| crystal | space group | case | method | result |
|---|---|---|---|---|
| Sc2ZnN | Cmcm | (001) surface, 8.8 Å film | r2SCAN+D3(BJ) | density of states within about 0.2 eV of the Fermi energy 0.667 states/eV per atom |
| BaSrZn2 | P4/mmm, tetragonal | neutral antisite Sr on the Ba sublattice, 32-site supercell | HSE06 | density of states within about 0.4 eV of the Fermi energy 0.662 states/eV per atom |
| CrN2 (chromium dinitride) | P-6m2, hexagonal | (11-20) face, d_slab = 6.7 Å | PBEsol | γ_surf 3.14 J m⁻² |
| HfV2SnS8 | Pm | sheet, 2 layers | BEEF-vdW | magnetic moment per atom 0.17 μB per atom |
| Co2PtNiAl2 | P4mm, tetragonal | - | r2SCAN | heat of formation -0.41 eV atom⁻¹ |
| Cd5ZnS2Se4 | Cm | neutral S vacancy (site 1 of 2), 36-atom cell, from the pure elements | r2SCAN | formation enthalpy 3.05 eV |
| TaNb2MoCo8 | P3m1, trigonal | Ir-for-Co substitution (site 2 of 4), 1 in every 24 substituted | BEEF-vdW | density of states within about 0.4 eV of the Fermi energy 1.473 states/eV per atom; spin polarization near the Fermi level -4.69 %; net spin magnetisation per cell 6.801 Bohr magnetons; max. atomic spin moment ms 0.612 Bohr magnetons |
| KCuTe | P63/mmc | Cd substituting for Cu, 1 in 8 | HSE06 | calculated largest Eg near the Fermi energy 0.923 eV; calculated E_LUMO − E_HOMO 0.000 eV |